{"compound": "IrSi", "space_group": "Pnma", "system": "Si vacancy", "method": "RPBE", "remark": "the same calculation in r2SCAN missed its lab check on diffusion in compounds; the perfect crystal would probably distort at 0 K; the crystal distorts easily, so it may depend on the cell; may not be converged with the cell's size", "activation energy of diffusion, formation plus migration (along b, stoichiometric crystal at 300 °C) [eV]": 2.83}